Simulation summary

amorphous InGaZnO₄ generated with a cooling rate of 3 K/ps, Ga atom (with a share of the trapped electrons; neighbours O at 1.82, 1.84 and 1.86 Å; nearest metal Ga at 2.37 Å; 1.73 Å from the defect) at an O vacancy (charge 0; the missing O was bonded to 3 Ga; nearest metals Ga at 1.7 Å, Ga at 1.9 Å, Ga at 2.4 Å, Ga at 2.8 Å and Zn at 3.3 Å) | HSE06 on r²SCAN geometries (remark: such values missed their lab check; a learned potential made the glass) | ⁷¹Ga quadrupolar coupling constant C_Q: 13.5 MHz | η (EFG): 0.66
gas-phase dissociative electron attachment e⁻ + HNsBu2 → CH3CH2CHNHCH(CH3)CH2CH3⁻ + CH3, parent molecule: di-sec-butylamine | PBE0-D3(BJ)//ωB97X-D3(BJ) (remark: not checked against measurements) | reaction threshold energy from thermochemistry at 0 K: 3.66 eV
gas-phase reaction Ir(EtCp)(CO)2 → Ir(CO)2 + EtCp | a collision-limit estimate on CCSD(T)//PBE0-D3(BJ) (remark: not checked against measurements; spin-orbit coupling is treated only roughly) | log10 of an upper bound on the high-pressure rate constant in s⁻¹ at 200 °C: -24.7 | log10 of an upper bound on the high-pressure rate constant in s⁻¹ at 300 °C: -17.0 | log10 of an upper bound on the high-pressure rate constant in s⁻¹ at 400 °C: -11.5
capture of a free electron by vapor-phase GaH₂(NH₃) with dissociation to GaH₂⁻ + NH₃ | r²SCAN-D4//ωB97X-D3(BJ) (remark: not checked against measurements) | reaction threshold energy from thermochemistry at 0 K: -0.34 eV
bare copper(111) versus amorphous SiO₂, OH coverage 4.1 nm⁻², initial uptake of tetrakis(ethylmethylamido)hafnium after the inhibitor bis(dimethylamino)dimethylsilane (100 Pa; a layer with a one-molecule gap in each cell wherever it stays), partial pressure of the precursor: 10 Pa | transition-state theory on rev-vdW-DF2//r²SCAN+rVV10 (no better than guessing on published processes) (remark: this method missed its lab check on sticking probabilities; first steps on ideal surfaces, not a film's selectivity; one patch of a glass that a learned potential made; the slab has a lower form; this approach missed its lab check on selectivity; uptake on Cu(111) may be too high; uptake on SiO2 may be too high) | log10 of the uptake rate ratio of Cu(111) to SiO₂ at 150 °C: 2.4 | log10 of the uptake rate ratio of Cu(111) to SiO₂ at 250 °C: 2.9
substrate-free Hf₀.₅Zr₀.₅O₂ film with a thickness of 5 cation layers, cut parallel to the (111) plane of the polar Pca21 crystal, polarization along the c axis, alternating Hf/Zr layers, OH⁻ added to the positive side and H⁺ to the negative side, 1 of each per 45 Å² surface cell | LDA on r²SCAN+rVV10 geometries (remark: not checked against measurements; sensitive to the arrangement of H) | vacuum level difference between the polar faces (positive minus negative): 0.50 eV
free pair of neutral nitrogen and aluminum atoms, lowest potential curve found, separated-atom asymptote set to zero | scalar-relativistic r²SCAN (remark: not checked against measurements) | interaction energy at a separation of 0.07 Å: 11769.8 eV | interaction energy at a separation of 0.1 Å: 6982.9 eV | interaction energy at a separation of 0.125 Å: 4903.7 eV | interaction energy at a separation of 0.15 Å: 3621.9 eV | interaction energy at a separation of 0.2 Å: 2195.0 eV | interaction energy at a separation of 0.25 Å: 1441.5 eV
monoclinic zirconium oxide (P2₁/c, no. 14), gold replacing zirconium (Au_Zr), most stable configuration of each charge state | HSE06 (remark: not checked against measurements) | (+1/-1) charge transition level above the VBM at -1.5% hydrostatic volume change: 1.429 eV | (+1/-1) charge transition level above the VBM at +1.5% hydrostatic volume change: 1.359 eV | ε(+1/-1) − E_VBM at -2% biaxial (001) strain: 1.740 eV | ε(+1/-1) − E_VBM at +2% biaxial (001) strain: 1.169 eV | defect level E(+1/-1) − E_v, uniaxially stressed along [100] to -1% strain: 1.414 eV | defect level E(+1/-1) − E_v, uniaxially stressed along [100] to +1% strain: 1.369 eV